Simulation summary

- TiCl4 on an otherwise clean Ir(111) surface, non-dissociative adsorption, θ = 0.98 nm⁻²: vdW-DF2 length of the shortest adsorbate-to-surface Ti-Ir bond 2.42 Å